| compound | space group | case | functional | remark | result |
|---|---|---|---|---|---|
| orthorhombic MgHgS$_2$ | Pmc2$_1$, No. 26 | - | SevenNet-l3i5 (machine-learned potential) | - | lowest Γ-point phonon frequency excluding acoustic modes (imaginary reported as negative) 26.30 cm⁻¹ |
| tetragonal Ti$_2$CoNi | I4/mmm, No. 139 | - | PET-OMat-S (machine-learned potential) | - | lowest Γ-point phonon frequency excluding acoustic modes (imaginary reported as negative) 82.23 cm⁻¹ |
| rhombohedral GaSCl | R3m, No. 160 | - | LDA | - | calculated smallest valence-to-conduction band gap at the same k-point 2.300 eV |
| orthorhombic Ca$_2$V$_2$S$_3$O$_3$ | Fmm2, No. 42 | - | PET-OMat-S (machine-learned potential) | not the ground state; doubtful: it relaxed to a cell whose proportions differ from the given one's by over 8% | cell volume per atom 16.4 Å³/atom |
| alpha-sodium monouranate | - | +4.5% shear strain between [010] and [100] | HSE06 | - | calculated electronic band gap 3.85 eV |
| MnFe4Co2Pd | I4/mmm | - | PBEsol | - | lowest Γ-point phonon frequency excluding acoustic modes (imaginary reported as negative) 77.94 cm⁻¹ |
| KInI3 | R-3 | - | PBEsol | - | cell volume per atom 42.7 Å³/atom |
| tetragonal Pd$_2$CoIn | P4/mmm, No. 123 | - | PBEsol | without LO-TO splitting | highest optical phonon frequency at Γ 217 cm⁻¹ |
| triclinic C$_{18}$H$_{12}$F$_4$ | P$\bar{1}$, No. 2 | -1% uniaxial strain along [010] | rVV10 | - | energy difference ΔE with respect to the unstrained lattice -0.095 meV atom⁻¹; uniaxial tensile stress (negative in compression) -0.070 GPa |
| rhombohedral NbTa$_2$VC$_3$ | R3m, No. 160 | - | PET-OMat-S (machine-learned potential) | - | lowest Γ-point phonon frequency excluding acoustic modes (imaginary reported as negative) 72.65 cm⁻¹ |
| CaMn2P2 | I4/mmm | spins alternating (001) planes | PBEsol | - | net magnetic moment μ 0.00 Bohr magnetons per atom |
| cubic CaPt$_4$Ag | F$\bar{4}$3m, No. 216 | - | PET-OMat-S (machine-learned potential) | - | Hill-averaged shear modulus G$_H$ 44.07 GPa; Hill Young's modulus E$_H$ 119.8 GPa; second-order elastic constant C$_{11}$ 186.6 GPa; second-order elastic constant C$_{12}$ 119.5 GPa; second-order elastic constant C$_{44}$ 52.88 GPa; polycrystalline Poisson's ratio ν (Hill average) 0.359 |
| orthorhombic PtCo$_2$PdNi$_4$ | Pmmm, No. 47 | - | OFR2 | doubtful: it includes the strain energy of another functional's geometry | formation enthalpy 0.00 eV per atom |
| orthorhombic Fe$_3$PtPdNi$_7$ | Pmmm, No. 47 | +3.6% shear strain between [010] and [001] | PBEsol | - | average DOS within approximately ±0.4 eV of the Fermi level 0.954 states/eV per atom; degree of spin polarisation around E$_F$ -60.64 %; max. atomic spin moment m$_s$ 2.934 Bohr magnetons; energy difference ΔE with respect to the unstrained lattice 6.462 meV atom⁻¹; τ$_{shear}$ 4.969 GPa |
| rhombohedral WHf$_2$Si$_2$C$_5$ | R3m, No. 160 | - | PET-OMAD-S (machine-learned potential) | - | lowest Γ-point phonon frequency excluding acoustic modes (imaginary reported as negative) 35.68 cm⁻¹ |
| tetragonal Hf$_2$CoRh | P4/mmm, No. 123 | - | LDA | - | cell volume per atom 15.5 Å³/atom |